Simulation summary

[r²SCAN] Si (elemental silicon) in Fd3̄m, 30° Shockley partial dislocation with an Ar interstitial, Burgers vector 1/6⟨112⟩, line along ⟨110⟩, glide plane (111), core structure: glide set, with its core atoms paired along the line, one defect per 15.4 Å of line: Ar nearest-neighbour distance at the dislocation core (q = 0) = 2.75 Å, Löwdin atomic charge of Ar at the dislocation core (defect charge state 0) = 0.18 e, distance r from the core center, most stable site, charge state 0 = 0.1 Å, excess Voronoi cell volume in the defect-free core at its preferred segregation site (charge state 0) = 3.2 %